{"formula": "rhombohedral Cs2KMn3Cl9", "sg": "#160", "xc": "r2SCAN+U+rVV10 shifted to the HSE06 gap", "zero-frequency electronic refractive index": 1.74, "electronic dielectric constant": 3.03, "589 nm refractive index": 1.77, "optical birefringence (λ → ∞)": 0.014, "double refraction for 589 nm light": 0.015, "constringence": 42}
{"formula": "CeScSi3", "sg": "Cmcm", "xc": "r²SCAN", "ρ × λ (worst axis) [×10⁻¹⁶ Ω m²]": 48.7}
{"formula": "hexagonal Ti6NiP2", "sg": "#189", "xc": "r²SCAN", "mean Bader charge on titanium atoms [e]": 1.06, "mean Bader charge on nickel atoms [e]": -2.27, "mean Bader charge on phosphorus atoms [e]": -2.05}
{"formula": "tetragonal La4RhAg3", "sg": "#123", "xc": "r²SCAN", "colour parameter L*": 76, "a*": -7, "CIELAB b*": 3, "CIELAB chroma C*": 8}
{"formula": "orthorhombic SrIr2Ga5", "sg": "#71", "xc": "r²SCAN", "volume per atom [Å³ per atom]": 18.8}
{"formula": "monoclinic RbAgZrTe2S", "sg": "#11", "xc": "r2SCAN+rVV10", "average electron effective mass [mₑ]": 0.63}
{"formula": "monoclinic Rh2AuAl8", "sg": "#12", "xc": "r²SCAN", "average interband ε₂ between 800 and 2500 nm": 37}
{"formula": "rhombohedral MgNi2IrO6", "sg": "#146", "xc": "HSE06", "computed band gap Eg [eV]": 0.87}
{"formula": "trigonal antimony(III) telluride", "sg": "#164", "xc": "r2SCAN+rVV10", "in-plane electron effective mass m*ab [mₑ]": 0.11, "electron effective mass along c [mₑ]": 0.29}
{"formula": "monoclinic Fr3K2H5", "sg": "#12", "xc": "r2SCAN+rVV10", "me* (DOS) [mₑ]": 0.83, "effective conduction band density of states (300 K) [cm⁻³]": 1.9e+19, "energy distance from the lowest conduction band to the next [eV]": 0.91, "hole effective mass [mₑ]": 0.77, "density of states effective mass of holes [mₑ]": 0.84, "VB effective density of states at 300 K [cm⁻³]": 1.9e+19}
{"formula": "rhombohedral TlVCl6", "sg": "#148", "xc": "r2SCAN+rVV10", "average electron effective mass [mₑ]": 1.90}
{"formula": "RbV2WO8", "sg": "C2/m", "xc": "r2SCAN+U", "average Bader volume per Rb atom [Å^3]": 27.4, "average Bader volume per V atom [Å^3]": 8.0, "average Bader volume per W atom [Å^3]": 9.2, "average Bader volume per O atom [Å^3]": 17.6}
{"formula": "Ba2MgRuO6", "sg": "Fm-3m", "xc": "r²SCAN", "position of the highest-frequency peak in the oxygen NQR spectrum [MHz]": 1.03}
{"formula": "monoclinic Y2BeAlBO7", "sg": "#4", "xc": "r²SCAN", "volume per atom [Å³ per atom]": 10.5}
{"formula": "monoclinic YAc(BO3)2", "sg": "#15", "xc": "r2SCAN+SOC", "valence-band spin-splitting energy [meV]": 0.00, "valence-band spin-splitting coefficient α [eV Å]": 0.00, "spin-splitting energy ΔE (CB) [meV]": 0.00, "CB spin-splitting coefficient α [eV Å]": 0.00}
{"formula": "ScAl2", "sg": "Cmmm", "xc": "r²SCAN", "width of the energy range where the principal components of Re ε differ in sign [eV]": 0.00, "average interband ε₂ between 800 and 2500 nm": 40}
{"formula": "tetragonal MgPt5Zn2", "sg": "#139", "xc": "r²SCAN", "real part ε1 of the complex permittivity for 633 nm light": -4.7, "imaginary dielectric function ε2(633 nm)": 31}
{"formula": "hexagonal Ti4AuC2Sb", "sg": "#187", "xc": "r²SCAN", "volume-normalized absorption cross section of a small nanosphere in water (400–700 nm) [μm²/μm³]": 17, "volume-normalized absorption cross section of a small nanosphere in water (700–1350 nm) [μm²/μm³]": 5.2}
{"formula": "monoclinic La2Ru2Sn", "sg": "#15", "xc": "r²SCAN", "lanthanum electric field gradient (Vzz) [×10²¹ V/m²]": -11.1, "η of the EFG at La": 0.86, "magnitude of CQ(La) [MHz]": 55.1, "position of the highest-frequency peak in the lanthanum NQR spectrum [MHz]": 10.9, "ruthenium electric field gradient (Vzz) [×10²¹ V/m²]": -0.98, "η of the EFG at Ru": 0.88}
{"formula": "monoclinic PbTi2O6", "sg": "#12", "xc": "r2SCAN shifted to the HSE06 gap", "computed onset energy in excess of the band gap Eg [eV]": 0.46, "energy at which direct absorption first reaches 10 per micrometre [eV]": 2.86, "linear absorption coefficient (direct transitions, 589 nm) [per μm]": 0.00, "ideal solar cell efficiency for a 0.5 μm thick absorber with direct absorption only [%]": 7.9}
{"formula": "tetragonal NaIn5Se8", "sg": "#111", "xc": "r2SCAN+rVV10", "sodium electric field gradient (Vzz) [×10²¹ V/m²]": -0.65, "η of the EFG at Na": 0.00, "magnitude of CQ(Na) [MHz]": 1.64, "position of the highest-frequency peak in the sodium NQR spectrum [MHz]": 0.818}
{"formula": "trigonal La3Cu8Zn", "sg": "#156", "xc": "r²SCAN", "volume per atom [Å³ per atom]": 17.1}
{"formula": "Li4Cr3VO8", "sg": "P2/m", "xc": "r2SCAN+U", "mean Bader charge on lithium atoms [e]": 0.90, "mean Bader charge on chromium atoms [e]": 1.81, "mean Bader charge on vanadium atoms [e]": 1.90, "mean Bader charge on oxygen atoms [e]": -1.37}
{"formula": "L21 Co2MnSb", "xc": "r²SCAN", "reflectivity for light of wavelength 450 nm [%]": 52, "reflectivity for light of wavelength 550 nm [%]": 51, "reflectivity for light of wavelength 633 nm [%]": 41, "reflectivity for light of wavelength 650 nm [%]": 39}
{"formula": "cubic Cm2Tc2O7", "sg": "#227", "xc": "r²SCAN", "E_form [eV atom⁻¹]": -2.58}
{"formula": "monoclinic Tl3TbEr2Te6", "sg": "#12", "xc": "r2SCAN+rVV10", "effective electron mass in the a direction [mₑ]": 0.38, "effective mass of electrons along the crystallographic b axis [mₑ]": 0.38, "conduction-band effective mass normal to the (001) plane [mₑ]": 4.1}
{"formula": "orthorhombic La2FePdSi4", "sg": "#38", "xc": "r²SCAN", "La 5d orbital occupancy per atom": 2.3, "barycentre of the filled part of the La 5d band referenced to the Fermi energy [eV]": -2.53, "La 4f orbital occupancy per atom": 0.2, "barycentre of the filled part of the La 4f band referenced to the Fermi energy [eV]": -1.93, "Fe 3d orbital occupancy per atom": 6.8, "barycentre of the filled part of the Fe 3d band referenced to the Fermi energy [eV]": -2.20}
{"formula": "monoclinic BaLa3Au4", "sg": "#6", "xc": "r²SCAN", "real part ε1 of the complex permittivity for 633 nm light": -7.0, "imaginary dielectric function ε2(633 nm)": 12}
{"formula": "orthorhombic ScNi4Si", "sg": "#65", "xc": "r²SCAN", "volume per atom [Å³ per atom]": 12.5}
{"formula": "orthorhombic Nb14WIr", "sg": "#65", "xc": "r²SCAN", "DOS at EF with SOC [per eV per atom]": 0.96, "binding energy per atom relative to free atoms (SOC included) [eV atom⁻¹]": 6.55}
{"formula": "orthorhombic Sc5Ir2Au2", "sg": "#64", "xc": "r²SCAN", "volume-normalized absorption cross section of a small nanosphere in water (400–700 nm) [μm²/μm³]": 16, "volume-normalized absorption cross section of a small nanosphere in water (700–1350 nm) [μm²/μm³]": 5.1}
{"formula": "rhombohedral Cs2CaNb6Cl18", "sg": "#148", "xc": "r2SCAN+rVV10", "magnitude of CQ(Ca) [MHz]": 0.346, "position of the highest-frequency peak in the calcium NQR spectrum [MHz]": 0.074, "niobium electric field gradient (Vzz) [×10²¹ V/m²]": -8.15, "η of the EFG at Nb": 0.01, "magnitude of CQ(Nb) [MHz]": 63.0, "position of the highest-frequency peak in the niobium NQR spectrum [MHz]": 10.5}